DFT results

compound	method	remark	height of the In atom above the outermost atomic plane (q = +1) [Å]	Bader charge of the In atom in charge state +1 [e]	total magnetic moment (spin only) in charge state -1 [Bohr magnetons]	distance from In to the nearest S atom, charge state q = -1 [Å]	height of the In atom above the outermost atomic plane (q = -1) [Å]	Bader charge of the In atom in charge state -1 [e]
indium adatom on free-standing single-layer 1T-ZrS2	hybrid DFT (HSE06)	such sites, shapes and spins missed their lab check	2.14	0.80	2	2.89	2.05	0.71